First-principles data

| Crystal | Case | Theory | Remark | Result |
|---|---|---|---|---|
| methylated amorphous SiO2 (a model of SiOCH), with 2.8 Si-CH3 and 1.4 OH per nm² | bis(ethylcyclopentadienyl)ruthenium adsorbed on a full inhibitor layer of butanoic acid (bound by nPrCOOH + OH* → C4H7O2* + H2O; 0.7 per nm²), 1.45 nm² cell | transition-state theory on optB88-vdW//r2SCAN+rVV10 | not checked against measurements; one patch of a glass that a learned potential made; the slab may have a lower form; with estimated vibrations | Arrhenius activation energy for molecular desorption (250 °C) 0.80 eV; 150 °C rate constant for desorption as the intact molecule, as log10(k/s⁻¹) 8.7; 250 °C rate constant for desorption as the intact molecule, as log10(k/s⁻¹) 10.6; 350 °C rate constant for desorption as the intact molecule, as log10(k/s⁻¹) 11.8 |
| bare tungsten(110) | bis(ethylcyclopentadienyl)ruthenium adsorbed on a full inhibitor layer of trimethoxy(propyl)silane (bound by Si(nPr)(OMe)3 → SiC5H13O2* + CH2O* + ½ H2; 2.0 per nm²), 1.48 nm² of surface per supercell | transition-state theory on optB88-vdW//r2SCAN+rVV10 | not checked against measurements; with estimated vibrations | Arrhenius activation energy for molecular desorption (250 °C) 1.18 eV; 150 °C rate constant for desorption as the intact molecule, as log10(k/s⁻¹) 4.1; 250 °C rate constant for desorption as the intact molecule, as log10(k/s⁻¹) 6.8; 350 °C rate constant for desorption as the intact molecule, as log10(k/s⁻¹) 8.7 |
| amorphous Si3N4 with 4.3 NH2 and 4.3 NH per nm² | (dimethylamino)trimethylsilane adsorbed, 1.16 nm² cell | transition-state theory on r2SCAN+rVV10 | not checked against measurements; one patch of a glass that a learned potential made; the slab has a lower form | Arrhenius activation energy for molecular desorption (250 °C) 0.60 eV; log10 of the frequency factor for molecular desorption in s⁻¹ at 250 °C 17.7; 150 °C rate constant for desorption as the intact molecule, as log10(k/s⁻¹) 10.6; 250 °C rate constant for desorption as the intact molecule, as log10(k/s⁻¹) 12.0; 350 °C rate constant for desorption as the intact molecule, as log10(k/s⁻¹) 12.9 |
| amorphous Al2O3 with 7.2 OH per nm² | trimethylaluminium adsorbed on a full inhibitor layer of aniline (bound by aniline + OH* → C6H6N* + H2O; 4.5 per nm²), less one molecule per cell,, 1.11 nm² cell | transition-state theory on optB88-vdW//r2SCAN+rVV10 | not checked against measurements; one patch of a glass that a learned potential made; the slab has a lower form; with estimated vibrations | Arrhenius activation energy for molecular desorption (250 °C) 0.96 eV; 150 °C rate constant for desorption as the intact molecule, as log10(k/s⁻¹) 4.4; 250 °C rate constant for desorption as the intact molecule, as log10(k/s⁻¹) 6.6; 350 °C rate constant for desorption as the intact molecule, as log10(k/s⁻¹) 8.1 |